Computed values

| Crystal | Space group | System | Functional | Remark | Result |
|---|---|---|---|---|---|
| tetragonal SnZrSr2O6 | P4/mmm, #123 | - | GGA-PBE | - | CBM effective mass 0.32 m_0 |
| GeSi4C5 | R3m | - | rev-vdW-DF2 | - | CBM effective mass 0.32 m_0 |
| RuCoNi2Si8 | Cmmm | at 4 GPa | GGA-PBE | - | mean density of states in a window of roughly ±0.4 eV centred on EF 0.271 states/eV per atom |
| orthorhombic PdCo3 | Imm2, #44 | -1% uniaxial strain along [100] | MEAM (force field) | - | energy difference ΔE with respect to the unstrained lattice 1.171 meV per atom; applied uniaxial stress (σ > 0 for tension) -3.059 GPa |
| GeSi3O8 | Immm | -1.5% biaxial strain in the (010) plane | r²SCAN | - | CBM effective mass 0.47 m_0 |
| trigonal Zn3Hg5S7Se | P3m1, #156 | -1.5% biaxial strain in the (11-20) plane | GGA-PBE | - | energy difference ΔE with respect to the unstrained lattice 2.931 meV per atom; mean in-plane normal stress in the tension-positive convention -1.220 GPa |
| monoclinic SnHfCd4O8 | P2/m, #10 | - | PBE0@PBE | - | theoretical lowest direct band-gap energy E_dir 2.906 eV |
| monoclinic NbTaVO6 | C2/m, #12 | - | SevenNet-0 (machine-learned potential) | without LO-TO splitting | highest phonon wavenumber at q = 0 (without LO–TO splitting) 731 cm^-1 |